Computed values

Calculations on the (1 5 1) facet of orthorhombic Ge2Te2Se (space group Cmc2_1) with r2SCAN+rVV10 yield a surface energy γ of 0.36 J/m^2.
With RPBE, we obtain for the (1 1 1) facet of orthorhombic lanthanum silver silicide (La2AgSi3) (space group Fmmm) an Ead of N using RPBE of -0.98 eV.
Calculations on monoclinic lead sulfide (PbS3) (space group P2_1/m) (gap: HSE06, wavelength: 589, thickness: 500) with r2SCAN with spin-orbit coupling, by independent particles and with the shift to HSE06's gap, where absorption reaches 1 per μm (remark: by direct transitions alone, 0.11 eV above the indirect gap) yield a threshold energy hν for an absorption coefficient of 1 per μm including the spin-orbit interaction of 0.70 eV.
With the study of a defect (r2SCAN, against HSE06's band edges), we obtain for interstitial H in marcasite-type RuTe2 (space group Pnnm) a defect formation energy for a midgap Fermi level, minimized over the allowed atomic chemical potentials of 1.69 eV.